HSE run on BaGaH5 in F-43m finished: computed minimum direct band gap = 3.69 eV
HSE run on Ba2O6TaTl in Fm-3m finished: computed minimum direct band gap = 4.31 eV, crystallographic density D_x = 8.45 g cm⁻³, energy relative to competing phases = -34 meV/atom
r²SCAN run on NaCuCl2 in I4/mcm, no spin finished: computed minimum direct band gap = 2.35 eV
r²SCAN+rVV10 run on fluorite-type Br2Sr finished: computed minimum direct band gap = 4.88 eV
HSE run on Cl12HgInY3 in C2/m finished: computed minimum direct band gap = 1.03 eV
HSE06+D3 run on RbSbSr in Pnma finished: computed minimum direct band gap = 2.25 eV, crystallographic density D_x = 4.17 g cm⁻³
HSE run on Ba3In2O6 in I4/mmm finished: computed minimum direct band gap = 2.84 eV
HSE run on ZnWO2Cl4 in I-4m2 finished: computed minimum direct band gap = 1.48 eV
HSE run on BaCSi in P4/nmm finished: computed minimum direct band gap = 2.08 eV
HSE run on Hg3ZrTe2Br6 in P21/c finished: computed minimum direct band gap = 3.19 eV
HSE run on BiOS2Sb in P4/nmm finished: computed minimum direct band gap = 0.48 eV
HSE run on O4SbV in I4_1/amd finished: computed minimum direct band gap = 2.30 eV